Computed values

HSE06 gives a Ge atom (bonded to 4 O at 1.72 to 1.74 Å; 4.9 Å into the amorphous GeO2 from the interface) in a stack of GeO2 on (001)-oriented Ge (remark: one small model of the interface) a ground-state Ge partial charge from intrinsic atomic orbitals of 1.67 e.